Q: What does SevenNet-l3i5 (machine-learned potential) give for Sn2HfSr3O9 (P4/mmm)?
A: The average volume per atom is 14.0 Å^3/atom.

Task: estimate the DFT-PBE result for NbYO4 (P-4m2).
Answer: harmonic mean of the directional hole effective masses 1.428 m_0